DFT results

Formula, Case, Theory, Remark, d_min(O–Hf) [Å], Largest bonded O–Hf distance [Å], O(surface)-Ti(adsorbate) bond distance [Å]
bare monoclinic HfO2(-111), "surface O atom (bonded to 2 Hf, and to Ti of the adsorbate; level with the adsorbate-free surface's top heavy atom; one of 2 alike) beside the adsorbed product of the step TiCl3* → TiCl2* + Cl* (earlier: TiCl4 dissociates at its bond to Cl), coverage 0.76 per nm²", r²SCAN+rVV10, the product may have lower forms, 2.20, 2.34, 1.80